Computed values

1. LiRuIn2 in Fm-3m, r2SCAN structure: r2SCAN + spin-orbit coupling ρ₀ × λ, isotropic constant electron mean free path 10.0 ×10⁻¹⁶ Ω m²
2. monoclinic ZrO2 in P21/c, substitutional Mo on the Zr site, net spin 2 μB at charge 0 and 3 μB at charge -1: HISS total mass-weighted distortion ΔQ (0/-1) 2.93 amu^½ Å, largest single-atom relaxation between charge states 0 and -1 0.33 Å
3. clean Ru(0001), ordered monolayer of the phosphonic acid C4H11O3P (R-PO(OH)2 → RPO3* + H2, R = butyl): BEEF-vdW on rev-vdW-DF2 geometries (remark: this kind of calculation missed its lab check) coverage Γ of lowest E per molecule (tested at 3.17, 3.97 and 4.54) 3.97 molecules/nm²
4. SiBrCH3(ads) → SiCH3(ads) + Br(ads) on Si-terminated tetragonal WSi2(112): optB88-vdW//rev-vdW-DF2 (remark: the same calculation in rev-vdW-DF2 missed its lab check) activation barrier relative to the adsorbed reactant 0.23 eV
5. splitting of SiCl3N(CH3)2* into N(CH3)2* and SiCl3* on the CoSi2(111) surface with silicon as the outermost layer: RPBE//rev-vdW-DF2 (remark: not checked against measurements) energy of reaction with all species adsorbed separately -0.34 eV
6. amorphous InGaZnO4 of low density (4.75 g/cm³), O atom (of a hydroxyl; neighbours Ga at 1.87 Å (which has 4 O), In at 2.21 Å (6 O); H at 0.964 Å; 0.96 Å from the defect) at interstitial H (charge +1; as a hydroxyl; nearest metals Ga at 2.4 Å, In at 2.7 Å, Ga at 3.3 Å, Zn at 3.5 Å and Ga at 3.7 Å): LAK on r2SCAN geometries (remark: such values missed their lab check; a learned potential made the glass; the sign means little, as η is near 1) ¹⁷O NMR quadrupolar coupling parameter C_Q -7.31 MHz, η (EFG) 0.97
7. CoCl2(s) in R-3m, etch reaction CoCl2(s) + H(Me2amd)(g) → CoCl(Me2amd)(g) + HCl(g) (Me2amd = N,N'-dimethylacetamidinate): RPBE//r2SCAN+rVV10 (remark: only r2SCAN+rVV10 has a lab check's verdict) net reaction energy per atom removed 1.00 eV
8. Ag self-diffusion along the Σ5 (210)[001] symmetric tilt grain boundary in fcc Ag: RPBE (remark: the same calculation in r2SCAN missed its lab check) energy required to form an Ag vacancy 0.16 eV, E^f_SIA (Ag) 0.28 eV
9. gaseous Ir(HCOO)F5: PBE0-D3(BJ)//ωB97X-D3(BJ) (remark: the doublet is spin-contaminated, so the true gap may be twice this; strong spin-orbit coupling is left out) energy of the doublet relative to the quartet 12.0 kJ/mol
10. hydroxylated monoclinic HfO2 (-111) facet with 2.3 terminal OH and 2.3 μ-OH groups per nm², intact adsorbed pyridine, coverage 0.76 per nm²: r2SCAN on r2SCAN+rVV10 geometries change in the vacuum energy level from the adsorbate-free to the adsorbate-covered surface -0.95 eV
11. gaseous AlH2(hmds), hmds: bis(trimethylsilyl)amido: PBE0-D3(BJ) dipole moment 0.84 D, E(HOMO) -7.11 eV, theoretical HOMO-LUMO separation 6.15 eV, ZPVE 637.4 kJ/mol, standard entropy S° at 298 K 555 J/(mol K), harmonic wavenumber of the strongest infrared band 955 cm⁻¹
12. Al(C2H5)3 adsorbed on Al-terminated γ-TiAl(110): rev-vdW-DF2 (remark: some starts fell apart, so it may be short-lived) shortest Al_ads–Al_surf distance 2.62 Å, shortest Al-Ti distance (adsorbate Al, surface Ti) 3.04 Å, shortest C-Al distance (adsorbate C, surface Al) 2.30 Å, longest Al-C bond length in the adsorbate 2.18 Å, d_max(C-C) within the adsorbate 1.54 Å
13. CH3NH* dissociation into CH3* and NH* on the Al/Rh-terminated RhAl(110) surface: harmonic transition-state theory on RPBE//rev-vdW-DF2 log₁₀ of the forward rate constant kf (s⁻¹) at 200 °C -5.0, log₁₀ of the forward rate constant kf (s⁻¹) at 300 °C -1.8, log₁₀ of the forward rate constant kf (s⁻¹) at 400 °C 0.4, common logarithm of the rate constant of the back reaction in s⁻¹ per site, at 300 °C and unit coverages -2.9
14. gaseous Ir(thd)(CO), name: carbonyl(2,2,6,6-tetramethyl-3,5-heptanedionato)iridium: r2SCAN-D4//ωB97X-D3(BJ) (remark: not checked against measurements) IE_v 7.36 eV, IE_ad 7.30 eV, vertical first electron affinity 1.37 eV, adiabatic electron affinity 1.73 eV
15. wurtzite GaN with Sc on 50% of the cation sites, stress-free, one quasi-random Ga24Sc24N48 cell: r²SCAN (remark: not checked against measurements) static dielectric constant in the c-plane, strain-clamped 11.15, static dielectric tensor component ε33 at fixed strain 15.33
16. HCO(ads) → CO(ads) + H(ads) on the Mo(110) surface: r2SCAN+rVV10//rev-vdW-DF2 (remark: not checked against measurements) energy of reaction with all species adsorbed separately -0.16 eV
17. Br–Ir pair (neutral atoms, isolated), lowest electronic state found, head-on collision, by centre-of-mass energy: scalar-relativistic LDA (remark: not checked against measurements) internuclear separation at closest approach for E = 300 eV 0.927 Å, internuclear separation at closest approach for E = 1000 eV 0.687 Å, internuclear separation at closest approach for E = 3000 eV 0.508 Å
18. the gas-phase dissociative ionization e⁻ + MoF3Cl → MoF2Cl + F⁺ + 2 e⁻: B2GP-PLYP-D3(BJ)//ωB97X-D3(BJ) (remark: not checked against measurements) thermochemical threshold Eth(0 K) 21.94 eV
19. Hf adatom on free-standing 1L 1H-MoS2 with a MoS6 nanopore (one Mo and all six S bonded to it absent): r2SCAN+rVV10 (remark: not checked against measurements; may not be converged; the empty opening is metastable; leaving the opening costs more) activation energy for penetration of the sheet from the site where it lands 0.43 eV
20. Cl-doped amorphous In-Ga-O (one Cl_O, In:Ga = 2:1), mean over sites: HSE (remark: a learned potential made the glass; not checked against measurements; only 4 of 8 sites gave a value; the sites that gave a value needn't be typical) energy change on filling the oxygen vacancy from ½Cl2 (charge 0 before and +1 after, Fermi level at the conduction band edge, negative if favourable) -1.80 eV, energy change on filling the oxygen vacancy from ½Cl2 (charge +2 before and +1 after, Fermi level at the conduction band edge, negative if favourable) -1.00 eV
21. CoF2(NH2)⁻(g) → CoF(NH2)(g) + F⁻(g): ωB97M-V//ωB97X-D3(BJ) (remark: not checked against measurements; a structure keeps a stray imaginary mode) dissociation energy at 0 K 2.92 eV
22. β-Si3N4, vacancy–C defect pair (V(N)–C(N)), charge +2, C1 but nearly Cs symmetry, local vibrational mode: the only one, mainly a stretch of Si-C: PBEsol at r2SCAN's lattice (remark: the structure may be metastable in r2SCAN) harmonic wavenumber 1180 cm⁻¹
23. Si3N4 on polar Al0.25Ga0.75N surfaces, N atom (bonded to 3 Ga at 1.87 to 1.88 Å; 3.6 Å from the defect's centre; 0.8 Å into the Al0.25Ga0.75N from the interface at the N face (000-1) of Al0.25Ga0.75N) at a Si dangling bond (backed by three N) (charge 0; spin moment 1 μB; 1.0 Å into the amorphous Si3N4 from the interface at the N face (000-1) of Al0.25Ga0.75N) in a stack: PBEsol ΔSCF on HSE06 geometries (remark: atoms' shifts narrowly missed their lab check; one small model of the interface) N 1s core-level shift in the initial-state approximation, relative to the average for atoms inside the Al0.25Ga0.75N in the absence of the defect -0.53 eV, contribution of final-state effects to the nitrogen 1s XPS peak shift from the mean position inside the Al0.25Ga0.75N without the defect -0.16 eV
24. Ti2InC MAX phase, (0001) top surface, current along [11-20], single crystal with fully diffuse surfaces: r2SCAN + a Boltzmann size-effect model (remark: not checked against measurements; its bulk resistivity comes from a calculation that missed its lab check) 295 K resistivity of a square nanowire, 5 nm × 5 nm cross-section 33.9 μΩ-cm, 295 K resistivity of a square nanowire, 10 nm × 10 nm cross-section 21.1 μΩ-cm, 295 K resistivity of a square nanowire, 20 nm × 20 nm cross-section 14.6 μΩ-cm